DFT results

Q: What does HSE06 give for BaInO₃ (space group Pm3̄m, no. 221)?
A: The density of states within about 0.4 eV of the Fermi energy is 0.566 states/eV per atom.

Q: What does r2SCAN give for HfZrNb2Si2 (space group I4mm)?
A: The density of states within about 0.4 eV of the Fermi energy is 0.464 states/eV per atom.